Task: estimate the WC result for InAl<sub>5</sub>N<sub>6</sub> (space group P3m1, no. 156) (external pressure of 20 GPa).
Answer: computed smallest direct gap 1.582 eV

Q: What does PBE0 give for tetragonal PbTiO<sub>3</sub> (-0.5% (001) biaxial strain)?
A: The computed smallest direct gap is 4.574 eV.

Task: estimate the HSE06@PBE result for Bi<sub>3</sub>Se<sub>4</sub>Br (space group C2/m, no. 12).
Answer: computed smallest direct gap 1.535 eV

Q: What does GW (G₀W₀@PBE) give for RbYTiO<sub>4</sub> (space group I4mm, no. 107)?
A: The computed smallest direct gap is 4.684 eV.

Task: estimate the DFT-PBE result for Sr2ZrSnO6 (space group Amm2) (at 2 GPa).
Answer: computed smallest direct gap 3.013 eV

Q: What does SCAN give for Ga<sub>2</sub>AlP<sub>2</sub>Sb (space group P3m1, no. 156) (at the lattice parameters of Ga<sub>2</sub>AlP<sub>2</sub>As) (remark: doubtful: the gap is so narrow that the bands may be crossed or inverted)?
A: The computed smallest direct gap is 0.204 eV.

Q: What does HSE06@PBE give for SnGeSi2O8 (space group P2/m)?
A: The computed smallest direct gap is 4.012 eV.

Q: What does RPBE give for AgScSe<sub>2</sub> (space group I4<sub>1</sub>/amd, no. 141) (uniaxial strain ∥ [110]: +2%)?
A: The computed smallest direct gap is 1.055 eV.

Q: What does HSE03 give for a nanosheet of SnGeSb<sub>4</sub>Te<sub>8</sub> (remark: doubtful: the k-points may have missed a band edge, or a crossing of bands)?
A: The computed smallest direct gap is 0.938 eV.

Task: estimate the DFT-PBEsol result for beta-MoSi2 (space group P6222) (+1% biaxial strain in the (0001) plane) (remark: doubtful: the gap is so narrow that the bands may be crossed or inverted).
Answer: computed smallest direct gap 0.433 eV

Task: estimate the DFT-HSE06 result for CdHgSeTe (space group P3m1).
Answer: computed smallest direct gap 0.315 eV

Q: What does DFT-PBE give for PbTi<sub>2</sub>SnO<sub>6</sub> (space group P4/mmm, no. 123) (external pressure of 4.5 GPa)?
A: The computed smallest direct gap is 1.252 eV.

Q: What does DFT-PBE give for La<sub>2</sub>AlTaO<sub>7</sub> (space group Cmmm, no. 65)?
A: The computed smallest direct gap is 0.726 eV.

Task: estimate the DFT (LDA) result for Ga4Al3Sb7 (space group R3m).
Answer: computed smallest direct gap 0.215 eV

Q: What does PBE0 give for HfZr<sub>2</sub>TiO<sub>8</sub> (space group P2/m, no. 10) (+2% (001) biaxial strain)?
A: The computed smallest direct gap is 4.746 eV.

Q: What does DFT-r2SCAN give for SnWO<sub>5</sub> (space group Pmn2<sub>1</sub>, no. 31) (-4.5% biaxial strain parallel to (010), zero out-of-plane strain)?
A: The computed smallest direct gap is 1.573 eV.